Calculated properties

amorphous In-Ga-O with In:Ga = 1:1, In atom (bonded to 6 O at 2.09 to 2.39 Å), quenched sample no. 3, free of defects by LAK on r²SCAN geometries (remark: such values missed their lab check, which had only other elements; a learned potential made the glass) => ¹¹⁵In quadrupolar coupling constant C_Q -156 MHz
bixbyite (Ia-3) In₂O₃ with a hydroxylated (111) face carrying bridging OH at an areal density of 3.4 nm⁻², C atom (in C9H24HfN3; bonded to 3 H and N; C-N 1.45 Å) of the adsorbed product of the step O-H* + Hf(NEtMe)4 → O-Hf(NEtMe)3* + HNEtMe, coverage 0.56 × 10¹⁴ cm⁻² by r²SCAN+rVV10 (remark: the product may have lower forms) => shortest C–H bond length 1.09 Å, maximum bond distance r_max(C–H) 1.10 Å, z − z(top heavy atom of the adsorbate-free surface) 4.7 Å
polar orthorhombic (Pca21) ZrO₂ with Sm on 18.8% of the cation sites and compensating vacancies on 4.69% of the O sites, zero pressure, one Zr₂₆Sm₆O₆₁ SQS by HSE06 on r²SCAN+rVV10 geometries (remark: not checked against measurements; the polar phase is strongly distorted; 4f levels left out) => computed E_gap (counting any defect levels) 5.08 eV
gas-phase reaction CH2CHCCH → CHCHCCH + H by CCSD(T)//PBE0-D3(BJ) (remark: not checked against measurements) => reaction enthalpy ΔrH at T = 298 K 471.6 kJ/mol